## Cd₃Hg₂Se₂S₃ (Imm2)
PET-MAD-S 1.6 (machine-learned potential) results
bulk modulus: 53 GPa